alpha-cristobalite SiO2(101) with 4.9 surface Si-H sites/nm², reaction Si-H* + Ru(PhEt)(Et-chd) → Si-Ru(PhEt)(Et-chd·H)* (Ru(PhEt)(Et-chd) = (1-ethyl-1,4-cyclohexadiene)(ethylbenzene)ruthenium), supercell area 1.63 nm², p_gas = 10 Pa / transition-state theory on HSE06-D3(BJ)//r2SCAN+rVV10 (remark: r2SCAN+rVV10 missed its lab check on sticking probabilities; a lower path may exist; the product can fall back, so it assumes a further step that takes 1 s; with estimated vibrations) / log10 of the net rate per site in s⁻¹ at 150 °C, for this reaction in the absence of competing ones: -12.0 / log10 of the net rate per site in s⁻¹ at 250 °C, for this reaction in the absence of competing ones: -9.9 / log10 of the net rate per site in s⁻¹ at 350 °C, for this reaction in the absence of competing ones: -9.1 / log10 of the net rate per site in s⁻¹ at 450 °C, for this reaction in the absence of competing ones: -9.7
hydroxylated m-HfO2(-111) (2.3 terminal OH/nm², 2.3 bridging OH/nm²), tricarbonyl(trimethylenemethane)ruthenium adsorbed on a full inhibitor layer of (dimethylamino)trimethylsilane (bound by SiMe3(NMe2) + H* → SiC3H9* + C2H7N; 3.1 per nm²), supercell area 1.31 nm², p_gas = 10 Pa / transition-state theory on ωB97M-V//r2SCAN+rVV10 (remark: not checked against measurements; with estimated vibrations) / log10(θ) at adsorption-desorption equilibrium for the intact molecule, 250 °C, reactions ignored: -9.8
clean TiN(100) surface, reaction C5H9O2* → C5H9O* + O* at a full inhibitor layer of pivalic acid (bound by tBuCOOH → C5H9O2* + ½ H2; 3.9 per nm²), 1.78 nm² surface unit cell / transition-state theory on rev-vdW-DF2//r2SCAN+rVV10 (remark: r2SCAN+rVV10 missed its lab check on layers' densities and losses; faster ways of decomposing weren't searched; the loss may only thin the layer; the product can fall back, so it assumes a further step that takes 1 s; the products may lie far above their lowest places; with estimated vibrations) / log10 of the net rate per site in s⁻¹ at 150 °C, for this reaction in the absence of competing ones: -22.1 / log10 of the net rate per site in s⁻¹ at 250 °C, for this reaction in the absence of competing ones: -17.9 / log10 of the net rate per site in s⁻¹ at 350 °C, for this reaction in the absence of competing ones: -15.1 / log10 of the net rate per site in s⁻¹ at 450 °C, for this reaction in the absence of competing ones: -13.0
bare Cu(111), reaction Ru(tmm)(CO)3 → Ru(tmm)(CO)2* + CO* (Ru(tmm)(CO)3 = tricarbonyl(trimethylenemethane)ruthenium) at a full inhibitor layer of CF3COOH (bound by CF3COOH → C2O2F3* + ½ H2; 6.1 per nm²), less one molecule per cell,, 1.48 nm² cell, gas at 10 Pa / transition-state theory on rev-vdW-DF2//r2SCAN+rVV10 (remark: not checked against measurements; a surface atom is drawn up, over an unknown barrier; an unconfirmed saddle; the inhibitors move aside, over an unknown barrier; with estimated vibrations) / log10 of the rate constant from the adsorbed state in s⁻¹ at 250 °C: -8.2
W(110) (clean surface), reaction Mo(cht)(CO)3 → Mo(cht)(CO)2* + CO* (Mo(cht)(CO)3 = tricarbonyl(cycloheptatriene)molybdenum) at a full inhibitor layer of ethanol (bound by EtOH → C2H5O* + ½ H2; 6.7 per nm²), less one molecule per cell,, supercell area 1.48 nm², p_gas = 10 Pa / transition-state theory on r2SCAN+rVV10 (remark: not checked against measurements; a higher saddle may lie on the way; a spectator ligand has slipped on or left its metal; from a constrained structure, not a true saddle; the reference layer relaxed to a lower form; with estimated vibrations) / base-10 logarithm of the Arrhenius A factor for reaction from the adsorbed precursor state in s⁻¹ at 250 °C: 9.7 / log10 of the rate constant from the adsorbed state in s⁻¹ at 250 °C: -8.7
bare Ru(0001), reaction C3H8N* + H2O → NMe3 + OH* at a full inhibitor layer of trimethylamine (bound by NMe3 → C3H8N* + ½ H2; 3.2 per nm²), 1.57 nm² cell, gas at 10 Pa / transition-state theory on r2SCAN+rVV10 (remark: this method missed its lab check on layers' densities and losses; includes a rearrangement of the surface; the loss may only thin the layer) / log10 of the net rate per site in s⁻¹ at 150 °C, for this reaction in the absence of competing ones: -3.2 / log10 of the net rate per site in s⁻¹ at 250 °C, for this reaction in the absence of competing ones: -2.3 / log10 of the net rate per site in s⁻¹ at 350 °C, for this reaction in the absence of competing ones: -1.7 / log10 of the net rate per site in s⁻¹ at 450 °C, for this reaction in the absence of competing ones: -1.2